{"compound": "slab model of the tetragonal ZrO2 (101) surface (P42/nmc, free-standing, 5 cation layers)", "system": "+1.5% biaxially strained bare slab, indexed to a 3.6 × 3.6 × 5.2 Å cell", "method": "one-shot HSE06 on r²SCAN+rVV10 orbitals and geometries", "remark": "this method missed its lab check; it may have no barrier to the lower form; only metastable; the k-mesh can miss a band edge", "IE from the bulk valence band edge (two-face mean) [eV]": 8.18}
{"compound": "slab model of the tetragonal HfO2 (001) surface (P42/nmc, free-standing, 6 cation layers)", "system": "indexed with a = 3.6 Å, b = 3.6 Å, c = 5.2 Å, (1×2) surface cell, unpassivated", "method": "one-shot HSE06 on r²SCAN+rVV10 orbitals and geometries", "remark": "this method missed its lab check; it may have no barrier to the lower form; only metastable; the k-mesh can miss a band edge", "IE from the bulk valence band edge (two-face mean) [eV]": 9.04}